First-principles data

tetragonal PdAuAgIn (I-4m2), (100) surface plane, 8.3 Å film by r2SCAN+SOC (remark: doubtful: it includes the strain energy of another functional's geometry) => surface energy 1.04 J/m²
rhombohedral Hf2ZrTiN4 (R-3m), (11-20) surface plane, 4.7 Å film by r2SCAN+rVV10 => surface energy 3.28 J/m²
hexagonal BaIr (P6_3/mmc), (11-20) surface plane, 5.3 Å film by DFT-r2SCAN => surface energy 0.56 J/m²
tetragonal HfZrNb2Sn2 (I4mm), (100) surface plane, 6.0 Å film by DFT-r2SCAN => surface energy 2.03 J/m²
orthorhombic CsGaBr4 (Pnma), (100) surface plane, 12.2 Å film by DFT-r2SCAN => surface energy 0.09 J/m²
monoclinic Sn6SSe5 (C2/m), (010) surface plane, 12.6 Å film by PET-OMat-S (machine-learned potential) => surface energy 0.17 J/m²
orthorhombic Pd2Ni3GeSi3 (Amm2), (010) surface plane, 21.5 Å film by vdW-DF3-opt2 (remark: doubtful: it includes the strain energy of another functional's geometry) => surface energy 1.78 J/m²
hexagonal Nb4C2SiGe (P-6m2), (11-20) surface plane, 8.0 Å film by DFT-r2SCAN => surface energy 2.44 J/m²